orthorhombic Ruddlesden–Popper La4310 (space group Cmce) was studied in revPBE+D3, where its spin contribution to the Ni magnetic moment equals 0.95 μB.